formula & symmetry & system & method & remark & result \\
\hline
otherwise H-covered Si(001) with a (2×1) reconstruction & - & reaction Si3H8(g) → Si3H7* + H* (dissociative adsorption) at neighbouring atoms of two dimers in one row (bare Si and bare Si), 2.36 nm² surface cell & RPBE//r2SCAN+rVV10 & r2SCAN+rVV10 missed its lab check on barriers & activation barrier (from the adsorbed state) -0.10 eV; transition-state energy (relative to the separated reactants) 0.18 eV; reverse barrier 2.12 eV; overall barrier (largest rise from any state to a later one) 0.28 eV \\
glassy CaMgSi$_2$O$_6$ & - & reaction Ca-O + H2 → Ca-H + H-O of one molecule with one Ca-O bond, one representative bond (d = 2.47 Å), attacked Ca with 5 O neighbours, leaving O with 1 Si, 2 Mg and 1 Ca neighbours at 92°, 97°, 117° to the bond & transition-state theory on r2SCAN+rVV10 & not checked against measurements; a learned potential made the glass; other bonds change too; may be several orders of magnitude too high; the search is unsure in glasses with a metal; rough, as the saddle's unstable mode wasn't resolved; no tunnelling or back reaction & log10 of the rate constant in s⁻¹ (once the molecule is beside the bond, 25 °C) -34.4 \\
ScAl & Pm$\bar{3}$m, #221 & substitutional copper impurity at the scandium site & PBEsol on r2SCAN geometries & not checked against measurements; may not be converged with the cell's size & solution energy (against bulk Cu and bulk Sc) 0.84 eV \\
pristine Mo(110) slab & - & band of the symmetric Mo-B stretch of B bonded to four Mo (one mode per cell) at the reacting site after the step BH3 → BH2* + H*, cell area 1.1 nm² & DFT-PBEsol & such values missed their lab check in r2SCAN+rVV10; the product may have lower forms & harmonic wavenumber 543 cm-1 \\